{"compound": "low-cristobalite SiO₂(101) carrying 4.9 single (Q³) SiOH groups per 100 Å²", "system": "reaction O-AlMe(OiPr)* + N2O → O-Al(OMe)(OiPr)* + N2 (oxidant's insertion; following O-H* + AlMe2(OiPr) → O-AlMe(OiPr)* + CH4; the grafted Al is bonded to one O and one OH of the surface), 1.63 nm² cell", "method": "r2SCAN+rVV10", "remark": "charges from the smooth valence density", "transition-state Bader charge of the reacting aluminum atom [e]": 2.46, "transition-state Bader charge of the reacting carbon atom [e]": -0.46, "transition-state Bader charge of the reacting nitrogen atom [e]": 0.01, "transition-state Bader charge of the reacting oxygen atom [e]": -0.62}